Calculated properties

At the r2SCAN level, a 2D sheet of titanium disulphide (both in-plane lattice constants changed by +2%) shows a mean nearest-neighbor separation of 2.441 angstrom, a distance between the outermost atomic planes of 2.751 angstrom, a shortest S–neighbor distance in the first coordination shell of 2.441 angstrom and a maximum first-shell bond length around sulfur of 2.441 angstrom. According to AM05, Re2SiGe in P21 (remark: doubtful: it includes the strain energy of another functional's geometry) has a formation energy per atom of -0.15 eV/atom.